DFT results

[optB86b-vdW on r²SCAN geometries] TiTaN2 (space group I4_1/amd, no. 141), nitrogen-vacancy-assisted migration of nitrogen-site beryllium, an ordered alloy (remark: the same calculation in r2SCAN missed its lab check): extrinsic diffusion activation energy (fixed vacancy concentration) = 1.99 eV
[PBEsol ΔSCF on r²SCAN+rVV10 geometries] hydroxylated monoclinic ZrO2(001) surface (7.5 bridging OH/nm²), C atom (in C4H10Al; bonded to 2 H, C and Al; one of 2 alike) of the adsorbed product of the step O-H* + AlEt3 → O-AlEt2* + C2H6, coverage 0.93 per nm² (remark: its lab check passed, but had no case like this; the product may have lower forms): BE(C 1s) relative to E_vac of the surface prior to adsorption (single-line experimental calibration) = 288.10 eV